At the DFT-PBEsol level, PdCo3 (Imm2, #44) (ferromagnetic configuration) (remark: doubtful: it includes the strain energy of another functional's geometry) shows a ΔHf of 0.10 eV per atom. According to PET-OMat-S (machine-learned potential), Zr2AlN (P63/mmc) has a ΔHf of -1.13 eV per atom. According to PET-OMat-S (machine-learned potential), Mo2TaN3 (P-6m2, #187) has a ΔHf of -0.64 eV per atom. According to DFT-PBE, Ga6PdCe (P4/mmm, #123) has a ΔHf of -0.48 eV per atom. At the SCAN level, ScDyTe2 (R-3m, #166) (remark: doubtful: it includes the strain energy of another functional's geometry) shows a ΔHf of -1.44 eV per atom. At the PET-MAD-S 1.6 (machine-learned potential) level, Sc4YN5 (R-3m) shows a ΔHf of -2.14 eV per atom. At the SevenNet-l3i5+D3(BJ) (machine-learned potential) level, Ga4PAs2Sb (Amm2, #38) shows a ΔHf of -0.25 eV per atom. According to DFT (r2SCAN), Ni6CoMn (P4/mmm, #123) (remark: doubtful: it includes the strain energy of another functional's geometry) has a ΔHf of -0.10 eV per atom. At the DFT-PBE level, NbTaLi2O6 (R-3, #148) (remark: doubtful: it includes the strain energy of another functional's geometry) shows a ΔHf of -2.65 eV per atom. According to PBE+D3, In2SeS (P-6m2) (P-6m2 order with 0% unlike pairs) (remark: doubtful: it includes the strain energy of another functional's geometry) has a ΔHf of -0.57 eV per atom. According to PET-OMAD-S (machine-learned potential), Ge2As2STe4 (Cm, #8) has a ΔHf of -0.04 eV per atom. At the PBE+U level, V2Ta2Sr5O15 (P-3m1, #164) shows a ΔHf of -3.13 eV per atom. According to DFT (r2SCAN), ScTiN2 (Pmmn) (remark: doubtful: it includes the strain energy of another functional's geometry) has a ΔHf of -2.09 eV per atom. According to DFT-PBE, Ni3Nd4Si (R32, #155) has a ΔHf of -0.30 eV per atom. At the DFT-PBE level, NbMoCN (Pmm2, #25) (remark: doubtful: it includes the strain energy of another functional's geometry) shows a ΔHf of -0.60 eV per atom. According to DFT (r2SCAN), CrTiC2 (Fd-3m, #227) (remark: doubtful: it includes the strain energy of another functional's geometry) has a ΔHf of -0.46 eV per atom. At the DFT-PBEsol level, TlBaSiH (P3m1, #156) shows a ΔHf of -0.25 eV per atom. According to DFT-PBEsol, Sn2GeTe3 (P-3m1, #164) has a ΔHf of -0.21 eV per atom. At the LAK level, AgLaO3 (R-3c, #167) (initial space group R-3c) (remark: doubtful: it includes the strain energy of another functional's geometry) shows a ΔHf of -1.96 eV per atom. According to DFT-PBE, SnGe2O6 (C222, #21) (remark: doubtful: it includes the strain energy of another functional's geometry) has a ΔHf of -1.41 eV per atom. According to DFT-PBE, Ta3SbO10 (Pm, #6) has a ΔHf of -2.44 eV per atom. According to DFT-PBE, tetragonal ZnNi has a ΔHf of -0.25 eV per atom. At the SevenNet-l3i5 (machine-learned potential) level, magnesium metatitanate (P4mm, #99) shows a ΔHf of -2.75 eV per atom. As measured, MgTiO3 (R-3) has a formation enthalpy of -1571.1 kJ/mol (298 K). According to DFT (LDA), AlGa3In2Sb6 (P3m1, #156) has a ΔHf of -0.10 eV per atom. At the DFT (LDA) level, GaAgSSe (Amm2, #38) shows a ΔHf of -0.30 eV per atom. According to MACE-MPA-0 (machine-learned potential), mercurous tellurite (Pma2, #28) (remark: doubtful: it includes the strain energy of another functional's geometry) has a ΔHf of -0.75 eV per atom. According to DFT-PBEsol, Ga7AlP3As5 (Pm) has a ΔHf of -0.36 eV per atom. According to WC, Au2LiNaSe2 (P4mm, #99) has a ΔHf of -0.49 eV per atom. According to DFT-PBEsol, AuAg3Sn4 (P2/m) has a ΔHf of -0.07 eV per atom. At the DFT (LDA) level, NbW3Se5Te3 (P3m1, #156) (remark: doubtful: it includes the strain energy of another functional's geometry) shows a ΔHf of -0.45 eV per atom. At the DFT-PBE level, CSi5 (P31m, #157) shows a ΔHf of 0.18 eV per atom. According to DFT (r2SCAN), Sb2SeTe2 (Cm, #8) (remark: doubtful: it includes the strain energy of another functional's geometry) has a ΔHf of -0.10 eV per atom.